Calculated properties

- MoRh₂ (space group No. 62), (013)-oriented surface: r2SCAN work function 4.55 eV